First-principles data

(010)-oriented In2PAs surface (space group No. 8), 8.5 Å slab | r²SCAN+D3(BJ)-ATM | ionization energy: 5.3 eV
(010)-oriented Mg3HfTi2N6 surface (space group No. 12), 4.6 Å slab | r2SCAN | ionization energy: 4.2 eV
(001)-oriented SnO2 surface (space group No. 227), 6.7 Å slab | r2SCAN | ionization energy: 6.5 eV; vs experiment: SnO2 (P42/mnm): ionisation energy 7.9 eV
(110)-oriented Hg2SeTe surface (space group No. 31), 8.0 Å slab | mBEEF | ionization energy: 5.9 eV
HfZrS6, 2D form | r2SCAN (remark: doubtful) | ionization energy: 6.3 eV
LiHTe (space group Pmc21), (110) surface, 3.7 Å film | PBEsol+D3(BJ) | ionization energy: 5.3 eV
MnNi2S6 (space group No. 12), 2D form, 1L | HISS | ionization energy: 6.2 eV
BiF3 (space group P-3c1), (0001) surface, 3.6 Å film | r2SCAN | ionization energy: 8.5 eV
Cd2SeTe (space group Pmc21), (110) surface, 11.5 Å film | HSE06 | ionization energy: 6.0 eV
AgCl (space group P42/mnm), (100) surface, 14.1 Å film | PBEsol+D3(BJ) | ionization energy: 6.0 eV; vs experiment: AgCl (Fm-3m): ionisation energy 6 eV (photoemission threshold)
(100)-oriented LaFe2AlO6 surface (space group No. 44), 8.4 Å slab | r2SCAN | ionization energy: 5.6 eV
(101)-oriented MgZrN2 surface (space group No. 141), 8.0 Å slab | r2SCAN | ionization energy: 4.5 eV
Ag2SiSe3 (space group Cmc21), (100) surface, 6.0 Å film | HISS | ionization energy: 6.3 eV
CoAs2O6 (space group P-31m), (10-11) surface, 9.1 Å film | EV93 (remark: not the ground state) | ionization energy: 5.9 eV
(010)-oriented Ba2MgAl2As4 surface (space group No. 12), 8.1 Å slab | SCAN+rVV10 | ionization energy: 3.5 eV
HfS2, 2D form | TM | ionization energy: 6.5 eV
(110)-oriented Cs2KRhF6 surface (space group No. 225), 12.7 Å slab | HSE06 | ionization energy: 6.0 eV
Pb5SSe2Te2 (space group Immm), (001) surface, 11.0 Å film | r2SCAN | ionization energy: 4.3 eV
(010)-oriented BiGaSe3 surface (space group No. 11), 7.8 Å slab | HSE06 (remark: doubtful: the cells may differ in a second way, such as a distortion that only some of them made, so their differences needn't come from the stated change) | ionization energy: 5.8 eV
Cs2PtH4 (space group P42/mnm), (100) surface, 15.2 Å film | r2SCAN | ionization energy: 4.4 eV
PdCo2Ta4Se12, neutral Se vacancy (site 6 of 6) in a sheet, 38-atom cell | HSE06 | ionization energy: 5.5 eV
TlNO2 (space group P3121), (10-10) surface, 11.1 Å film | HSE12s | ionization energy: 6.3 eV
(110)-oriented AlAs surface, 12.1 Å slab | HSE06@PBE | ionization energy: 5.7 eV; vs experiment: AlAs (F-43m): ionisation energy 6 eV
(11-20)-oriented BaSiF6 surface (space group No. 166), 7.2 Å slab | r2SCAN | ionization energy: 9.2 eV
(001)-oriented KCl3 surface (space group No. 2), 15.2 Å slab | PBEsol | ionization energy: 7.1 eV
Ca2Au2AsSb (space group P3m1), (11-20) surface, 9.0 Å film | HSE06 | ionization energy: 4.6 eV
(001)-oriented Mg2CuAs2O8 surface (space group No. 2), 12.4 Å slab | PBEsol | ionization energy: 6.9 eV
Bi2SSe2 (space group R3m), sheet, 3 layers | rVV10 (remark: doubtful) | ionization energy: 6.3 eV
W2S3Te, Se substituting for S (site 2 of 3) in a sheet, 4.17% Se | PBEsol (remark: doubtful) | ionization energy: 5.9 eV
(11-20)-oriented ZnAlSbTe surface (space group No. 160), 8.7 Å slab | PBEsol | ionization energy: 5.0 eV
(100)-oriented BiMnO3 surface (space group No. 62), 8.4 Å slab | r2SCAN | ionization energy: 5.2 eV
(100)-oriented Rb2NiBr5 surface (space group No. 107), 18.6 Å slab | HSE06 | ionization energy: 7.0 eV